At the r²SCAN+rVV10 with HSE06 band edges level, P-3m1 Nd2O2S(01-11) on P42/mnm SnO2(100) (remark: 4f levels left out) shows a valence offset (film less substrate) of 2.26 eV and a conduction offset (film less substrate) of 3.29 eV.
At the r²SCAN+rVV10 with HSE06 band edges level, GaSb(110) on a Ba$_2$TiO$_4$(10$\bar{1}$) substrate shows a valence offset (film less substrate) of 3.53 eV and a conduction offset (film less substrate) of -1.62 eV.